DFT results

HSE06 on r2SCAN geometries predicts that an O atom (bonded to 1 In and 3 Zn; 3.10 Å from the defect) at an O vacancy (charge +2; the missing O was bonded to 2 In and 2 Zn; nearest metals Zn at 1.8 Å, Zn at 2.4 Å, In at 2.6 Å, Zn at 2.6 Å and In at 2.7 Å) in amorphous indium-zinc oxide (1:3 In:Zn) (remark: such values missed their lab check; a learned potential made the glass) has a NQCC C_Q for ¹⁷O of -0.95 MHz.
r2SCAN with semicore states gives an O atom (bonded to 2 In, 1 Ga and 1 Zn at 1.85 to 2.46 Å) in amorphous InGaZnO$_{4}$ cooled from the melt at 3 K/ps (defect-free quenched configuration #8) (remark: such values missed their lab check; a learned potential made the glass) a NQCC C_Q for ¹⁷O of 4.48 MHz.
DFT (r2SCAN) predicts that an O atom (bonded to 1 In and 2 Ga; 3.47 Å from the defect) at interstitial H (charge -1; as H on metal; nearest metals In at 1.8 Å, Ga at 1.9 Å, Ga at 3.2 Å, In at 3.3 Å and Ga at 3.7 Å) in amorphous In-Ga oxide (In:Ga = 1:2) (remark: such values missed their lab check; a learned potential made the glass; usually not the lowest form at this charge) has a NQCC C_Q for ¹⁷O of 6.51 MHz and a quadrupole asymmetry parameter η of 0.43.
LAK on r2SCAN geometries gives an O atom (bonded to 1 In and 3 Zn; 2.85 Å from the defect) at an O vacancy (charge +2; the missing O was bonded to 1 In, 1 Ga and 1 Zn; nearest metals In at 2.4 Å, Zn at 2.4 Å, Ga at 3.2 Å, Ga at 3.3 Å and In at 3.4 Å) in amorphous indium gallium zinc oxide with an atomic ratio of In:Ga:Zn = 1:3:2 (remark: such values missed their lab check; a learned potential made the glass; includes a lasting rearrangement of the glass; the sign means little, as η is near 1) a NQCC C_Q for ¹⁷O of 1.60 MHz.